Calculated properties

When a (112̄0)-cut slab of Bi1 Sb1 Sn1 Zn1 (ca. 9 Å thick, in the ordered crystal's own setting, outermost Bi sites occupied by As) is calculated with HSE06 hybrid DFT, the computed energy band gap is 0.5 eV.

We ran HISS on the (112̄0) Sb1 Sc2 Te1 surface (R3̄m) (6.2 Å thin film) and found that its computed energy band gap is 0.0 eV.

We ran HSE12s on the (10-10) surface of ScAg2InO4 (P-3m1) (14.0 Å film) and found that its computed energy band gap is 2.1 eV.

We ran HSE06 hybrid DFT on the (110) Ba2 Eu1 O6 Re1 surface (Fm3̄m) (8.9 Å thin film) (remark: not the ground state; doubtful) and found that its computed energy band gap is 0.4 eV.

We ran HSEsol on stibnite (antimony(III) sulfide) and found that its computed energy band gap is 1.8 eV. In the lab, it shows a band gap of 1.78 eV (298 K, direct).

We ran rev-vdW-DF2 on the (110) In1 Mg2 Rh3 surface (P4/mmm) (8.9 Å thin film) and found that its computed energy band gap is 0.0 eV.

We ran rev-vdW-DF2 on an atomically thin sheet of S10 Sn4 Zr1 (C2/m) (2-layer slab) and found that its computed energy band gap is 0.9 eV.

When F18 Li6 Si1 Sn2 (P3) is calculated with evGW0@PBEsol, the computed energy band gap is 11.0 eV.

When a (001) film of KHgSe (about 7 Å thick (on the ordered crystal's own axes), with Tl for the outermost K) is calculated with DFT-LDA, the computed energy band gap is 0.4 eV.

We ran HSE06 hybrid DFT on the (110) surface of Pt3Ni (Pmmm) (8.8 Å film) and found that its computed energy band gap is 0.0 eV.

We ran v2-sregTM on the (112̄0) Al3 As1 Ga1 N3 surface (P3m1) (8.2 Å thin film) and found that its computed energy band gap is 0.4 eV.

We ran BEEF-vdW on Al1 Ga1 Mg2 Se3 Te2 (C2/m) and found that its computed energy band gap is 0.0 eV.

We ran rev-vdW-DF2 on the (111) surface of Rh3Sn (Pm-3m) (9.0 Å film) and found that its computed energy band gap is 0.0 eV.

We ran HSE12s on ordered Mg₀.₅Hg₀.₅Se (Pmn2₁) and found that its computed energy band gap is 1.4 eV.

When Ca2 Ga4 La1 Si4 Y1 (C2/m) is calculated with DFT (PBEsol), the computed energy band gap is 0.0 eV.

We ran HISS on the (100) Cd1 Cl2 F2 Rb2 surface (I4/mmm) (9.1 Å thin film) and found that its computed energy band gap is 6.0 eV.

We ran HSEsol on the (001) Br2 Cl4 Cs2 Zr1 surface (C2/m) (12.2 Å thin film) and found that its computed energy band gap is 4.5 eV.

We ran r2SCAN meta-GGA on As1 Sr2 (I4/mmm) and found that its computed energy band gap is 0.0 eV.

When an atomically thin sheet of Hf3 S2 Se1 Te3 (R3) (4-layer slab) is calculated with rVV10, the computed energy band gap is 0.0 eV.

We ran HSE06 hybrid DFT on the (010) Pt2 Ru5 surface (Immm) (7.6 Å thin film) and found that its computed energy band gap is 0.0 eV.

When an atomically thin sheet of Ca1 I1 Mg1 Sb1 (R3̄m) (2-layer slab) is calculated with HSE12+SOC, the computed energy band gap is 2.1 eV.

We ran HSE06 hybrid DFT on aluminum orthovanadate (Fd3̄m) (remark: doubtful: the cells may differ in a second way, such as a distortion that only some of them made, so their differences needn't come from the stated change) and found that its computed energy band gap is 4.5 eV.

When the (101) As1 Ca1 F1 Rh1 surface (P4/nmm) (10.8 Å thin film) is calculated with r²SCAN+D3(BJ), the computed energy band gap is 0.0 eV.

When the (010) B2 Ni5 Zr1 surface (Immm) (15.2 Å thin film) is calculated with DFT (PBEsol), the computed energy band gap is 0.0 eV.

When the (001) Ba1 Sc1 Te3 surface (C2/m) (8.1 Å thin film) is calculated with HISS+SOC, the computed energy band gap is 0.9 eV.

When the (110) surface of TiNb2Mo (F-43m) (9.1 Å film) is calculated with mBEEF, the computed energy band gap is 0.0 eV.

We ran DFT (PBEsol) on the (001) Pt8 Sn1 surface (I4/mmm) (7.9 Å thin film) and found that its computed energy band gap is 0.0 eV.

We ran DFT (PBEsol) on the (100) Ag2 Al6 Ga1 surface (C2/m) (16.9 Å thin film) and found that its computed energy band gap is 0.0 eV.

When La1 Lu5 N6 (C2/m) is calculated with BLYP (remark: doubtful: the gap is so narrow that the bands may be crossed or inverted), the computed energy band gap is 0.1 eV.

We ran r2SCAN meta-GGA on SrAu2Ag2 (I4/mmm) and found that its computed energy band gap is 0.0 eV.

When Hf1 S2 Se1 Ta1 Te1 (Pm) is calculated with r²SCAN+rVV10, the computed energy band gap is 0.0 eV.

We ran r²SCAN+SOC on the (112̄0) Ba1 Cu2 In1 surface (R3̄m) (6.7 Å thin film) and found that its computed energy band gap is 0.0 eV.